DFT results

Ni1 O6 Sr2 Te1 (space group I4/m, #87), uniaxial ε_[001] = +1%, ε_⊥ = 0 by r²SCAN (remark: not the ground state) → largest spin moment on one atom 1.669 μB
Br6 Os1 Rb2 (space group Fm-3m, #225) by LDA → density of states within about 0.2 eV of the Fermi level 0.583 states/eV per atom, spin polarisation near the Fermi level -64.54 %, largest spin moment on one atom 1.342 μB
cesium strontium fluoride (CsSrF3) (space group Pm-3m, #221) by HSE06@PBE → calculated band gap 8.5 eV
CdI2-type tin diselenide by optB88-vdW → lowest optical phonon at the zone centre (negative if imaginary) 115.2 cm⁻¹